[the study of a defect (r²SCAN, against HSE06's band edges, with one trapped carrier's self-interaction removed)] β-gallium(III) selenide, phosphorus-on-selenium substitution: defect formation energy at mid-gap under the most favorable growth conditions = 0.66 eV, E_form (lowest-energy defect site, midgap E_F, growth conditions favouring the defect) = 0.64 eV
[the study of a defect (r²SCAN+rVV10, against HSE06's band edges)] cubic AlIn7Sb8 [F-43m], copper in an interstitial position: defect formation energy at mid-gap under the most favorable growth conditions = 1.24 eV, interstitial formation energy at mid-gap (elemental reference) = 1.13 eV
[the study of a defect (r²SCAN, against HSE06's band edges)] monoclinic Zn7SrO8 [Cm], oxygen-site vacancy: defect formation energy at mid-gap under the most favorable growth conditions = -1.07 eV
[the study of a defect (r²SCAN+rVV10, against HSE06's band edges)] cubic AlIn7As8 [F-43m], sulfur in an interstitial position: defect formation energy at mid-gap under the most favorable growth conditions = 2.04 eV, interstitial formation energy at mid-gap (elemental reference) = 0.75 eV
[the study of a defect (r²SCAN, against HSE06's band edges, with one trapped carrier's self-interaction removed)] tetragonal BeMgSi2P4 [I-4], carbon-on-phosphorus substitution: defect formation energy at mid-gap under the most favorable growth conditions = 2.00 eV, E_form (lowest-energy defect site, midgap E_F, growth conditions favouring the defect) = 2.00 eV
[the study of a defect (r²SCAN, against HSE06's band edges, with one trapped carrier's self-interaction removed)] monoclinic zirconia, calcium-on-zirconium substitution: defect formation energy at mid-gap under the most favorable growth conditions = 0.45 eV
[the study of a defect (r²SCAN+rVV10, against HSE06's band edges)] trigonal GeAs4Se7 [P-3m1], iridium-on-germanium substitution: defect formation energy at mid-gap under the most favorable growth conditions = 1.56 eV
[the study of a defect (r²SCAN, against HSE06's band edges)] Ca2HfO4 [Pbam], O vacancy: defect formation energy at mid-gap under the most favorable growth conditions = -0.64 eV
[the study of a defect (r²SCAN, against HSE06's band edges)] epsilon-Bi2O3 [Pccn], interstitial Cu: defect formation energy at mid-gap under the most favorable growth conditions = 1.00 eV, interstitial formation energy at mid-gap (elemental reference) = 1.00 eV
[the study of a defect (r²SCAN, against HSE06's band edges, with one trapped carrier's self-interaction removed)] α-cristobalite silica, lithium in an interstitial position: defect formation energy at mid-gap under the most favorable growth conditions = -0.25 eV, interstitial formation energy at mid-gap (elemental reference) = -1.69 eV
[the study of a defect (r²SCAN, against HSE06's band edges, with one trapped carrier's self-interaction removed)] orthorhombic yttrium scandate [Ibca], aluminum in an interstitial position: defect formation energy at mid-gap under the most favorable growth conditions = -0.86 eV, interstitial formation energy at mid-gap (elemental reference) = -1.07 eV
[the study of a defect (r²SCAN, against HSE06's band edges)] tetragonal AlGa3P4 [I-42m], nickel in an interstitial position: defect formation energy at mid-gap under the most favorable growth conditions = 1.72 eV, interstitial formation energy at mid-gap (elemental reference) = 1.24 eV
[the study of a defect (r²SCAN, against HSE06's band edges)] monoclinic Ti3Sr2O8 [C2/m], aluminum-on-titanium substitution: defect formation energy at mid-gap under the most favorable growth conditions = 0.66 eV
[the study of a defect (r²SCAN, against HSE06's band edges, with one trapped carrier's self-interaction removed)] orthorhombic Mg2GeS4 [Pnma], gallium-on-germanium substitution: defect formation energy at mid-gap under the most favorable growth conditions = 0.12 eV, E_form (lowest-energy defect site, midgap E_F, growth conditions favouring the defect) = 0.12 eV
[the study of a defect (r²SCAN, against HSE06's band edges)] Sc2S3 [Fddd], V on Sc's site: defect formation energy at mid-gap under the most favorable growth conditions = 0.40 eV
[the study of a defect (r²SCAN+rVV10, against HSE06's band edges, with one trapped carrier's self-interaction removed)] monoclinic ZnCd2Te3 [Cc], tin-on-tellurium substitution: defect formation energy at mid-gap under the most favorable growth conditions = 1.83 eV, E_form (lowest-energy defect site, midgap E_F, growth conditions favouring the defect) = 1.79 eV
[the study of a defect (r²SCAN, against HSE06's band edges)] rhombohedral GaZnAsS [R3m], lithium-on-gallium substitution: defect formation energy at mid-gap under the most favorable growth conditions = 1.40 eV
[the study of a defect (r²SCAN+rVV10, against HSE06's band edges)] wurtzite InSb [P63mc], interstitial Zn: defect formation energy at mid-gap under the most favorable growth conditions = 1.27 eV, interstitial formation energy at mid-gap (elemental reference) = 1.27 eV
[the study of a defect (r²SCAN, against HSE06's band edges)] 6H-silicon carbide [P63mc], cobalt-on-silicon substitution: defect formation energy at mid-gap under the most favorable growth conditions = 3.81 eV, E_form (lowest-energy defect site, midgap E_F, growth conditions favouring the defect) = 3.81 eV
[the study of a defect (r²SCAN, against HSE06's band edges, with one trapped carrier's self-interaction removed)] monoclinic AlGa3N4 [Cm], zinc-on-aluminum substitution: defect formation energy at mid-gap under the most favorable growth conditions = 1.44 eV
[the study of a defect (r²SCAN, against HSE06's band edges)] triclinic Bi2La4O9 [P1], sulfur in an interstitial position: defect formation energy at mid-gap under the most favorable growth conditions = 0.87 eV, interstitial formation energy at mid-gap (elemental reference) = -0.39 eV
[the study of a defect (r²SCAN, against HSE06's band edges)] orthorhombic WZn3N4 [Pmn21], tantalum-on-tungsten substitution: defect formation energy at mid-gap under the most favorable growth conditions = 0.78 eV, E_form (lowest-energy defect site, midgap E_F, growth conditions favouring the defect) = 0.78 eV
[the study of a defect (r²SCAN, against HSE06's band edges)] tetragonal Ga2SiS [I-42d], zinc-on-gallium substitution: defect formation energy at mid-gap under the most favorable growth conditions = 0.73 eV
[the study of a defect (r²SCAN, against HSE06's band edges)] β-zinc diphosphide [P21/c], aluminum-on-phosphorus substitution: defect formation energy at mid-gap under the most favorable growth conditions = 1.82 eV